| compound | symmetry | system | theory | remark | result |
|---|---|---|---|---|---|
| monoclinic O2Zr | - | complex of chlorine replacing oxygen and an oxygen vacancy, charge +2, spin 1/2, on the O site with 3 Zr at a mean 2.09 Å and the O site with 3 Zr at a mean 2.09 Å, about C1 symmetry, nucleus: Zr with 6 O at 2.05 to 2.27 Å, with the most spin | DD-PBE0 on HSE06 geometries | not checked against measurements | quadrupole interaction constant eQV_zz/h for zirconium-91 -42.0 MHz |
| HfZrO4 | Pc | Al on Hf's site next to interstitial H, polar orthorhombic phase, Hf and Zr in alternate (001) planes, charge -1, spin 1/2, about C1 symmetry, nucleus: Zr with 7 O at 2.04 to 2.31 Å, 3.55 Å from the atom with the most spin | HSE | not checked against measurements; this charge is never the stable one | quadrupole interaction constant eQV_zz/h for zirconium-91 21.7 MHz; electric field gradient asymmetry parameter 0.79 |